Calculated properties

Within vdW-DF2, ScGaAl$_2$N$_4$ (space group Pmm2, #25) (+3% biaxial strain in the (001) plane) is found to have a V/N of 13 Å³/atom.
Within DFT-r2SCAN, silver tetracyanoborate (AgBC$_4$N$_4$) (space group P$\bar{4}$3m, #215) is found to have a V/N of 19 Å³/atom.
Within BEEF-vdW, PdAuAgSn$_2$ (space group P3m1, #156) is found to have a V/N of 22 Å³/atom.
Within DFT-r2SCAN, NaScS$_2$ (space group R$\bar{3}$m, #166) is found to have a V/N of 20 Å³/atom.
Within DFT-r2SCAN, K$_3$AuSeS (space group R3c, #161) is found to have a V/N of 33 Å³/atom.
Within MACE-MPA-0 (machine-learned potential), MgZr$_3$C (space group Pm$\bar{3}$m, #221) is found to have a V/N of 19 Å³/atom.
Within DFT-PBEsol, ZrTaSi (space group I4/mmm) is found to have a V/N of 18 Å³/atom.
Ga$_3$AlP$_4$ (space group R3m, #160) was studied in PET-MAD-S 1.6 (machine-learned potential), where its V/N equals 20 Å³/atom.
AuNi$_2$Si (space group I4/mcm, #140) was studied in DFT-PBEsol, where its V/N equals 13 Å³/atom.
chalcopyrite zinc tin phosphide was studied in DFT-PBEsol, where its V/N equals 22 Å³/atom.
Within rVV10, Hg$_2$SbPO$_4$I$_2$ (space group Pm, #6) is found to have a V/N of 22 Å³/atom.
Within DFT-PBEsol, InGa$_3$PSb$_2$As (space group Pmm2, #25) (-1% uniaxial strain along [001]) is found to have a V/N of 26 Å³/atom.